Simulation summary

| Formula | Space group | Theory | Remark | Hole effective mass m_h* harmonically averaged over directions [m_0] | G_H [GPa] | VRH Young's modulus [GPa] | Highest phonon frequency at q = 0 for the cell used in the calculation [cm-1] | Relative energy vs. Imm2 ordering [meV per atom] | Hill-averaged Poisson ratio |
|---|---|---|---|---|---|---|---|---|---|
| MgHg2S3 | #9 | DFT (PBEsol) | doubtful: it relaxed to a cell whose proportions differ from the given one's by over 8% | 0.248 | 16.30 | 44.78 | 344.5 | 0.272 | 0.373 |